Calculated properties

PBEsol run on Zr3Ru4Ga (R-3m), neutral missing zirconium atom (14-fold site), relative to the pure elements, supercell of 32 atoms finished: E_f = 4.87 eV
LDA run on Ti4Mo3(1 1 0) (C2/m), slab thickness = 8.0 Å finished: electronic density of states near the Fermi level (within about 0.2 eV) = 1.270 states/eV per atom
LDA run on Cu8Ge(1 0 0) (I4/mmm), slab thickness = 7.6 Å finished: electronic density of states near the Fermi level (within about 0.2 eV) = 0.345 states/eV per atom
HSE12s run on PbTi3O7 (P21/m), Au substituting for Pb, 1 in 4 finished: calculated E_LUMO − E_HOMO = 2.067 eV, net μ_spin per cell = 1 μ_B, largest local magnetic moment (spin contribution) = 0.605 μ_B
TASK run on In3GaSe4 (Cm), two-dimensional crystal, layer count 2 finished: directional harmonic mean hole mass ⟨1/mh*⟩⁻¹ = 5.612 m0
PBEsol run on CaLaAgSe3 (P2_1/m), neutral missing calcium atom, relative to the pure elements, supercell of 24 atoms finished: E_f = 5.51 eV
SCAN+rVV10 run on La2AsTe (R3m), substitutional iodine impurity at the tellurium site, 1 in every 13 substituted finished: electronic density of states near the Fermi level (within about 0.4 eV) = 0.497 states/eV per atom
HSE06 run on CaSnO3, slab cut parallel to the (110) plane, about 12 Å thick, orientation given in the ordered crystal's axes, with lead in place of the outermost calcium finished: calculated band-gap energy = 3.34 eV